Calculated properties

formula, case, functional, remark, Δz of SO3 at 19.75 fs [Å], Δz of SO3 at 43.72 fs [Å], Δz of SO3 at 79.5 fs [Å], Δz of SO3 at 118.5 fs [Å], Δz of SO3 at 160.49 fs [Å]
MoS2 monolayer with 5.7 added O atoms/nm², "recoil ejection of SO3 from the surface, kick along the outward normal to the group SO3 as a whole with ligands that it shared with its neighbours, which has 1 S-Mo, 1 S-O and 1 O-Mo bonds to the surface and whose S lies 1.18 Å below the highest atom, 1.40 nm² cell at 0 K, one trajectory after a recoil of 3.903 eV", r²SCAN molecular dynamics, "may be off, as the trajectory didn't conserve energy well", 0.540, 1.00, 1.51, 2.00, 2.53